When Ba26LuO26N (space group Fm-3m) is calculated with first-order quasi-harmonic phonons in HSE06 (with r²SCAN's k-mesh correction), the quasi-harmonic atomic volume at 300 K (HSE06) is 21.21 Å³ per atom and the absolute ratio of negative- to positive-Grüneisen mode contributions to thermal expansion at 300 K (HSE06) is 0.00 %.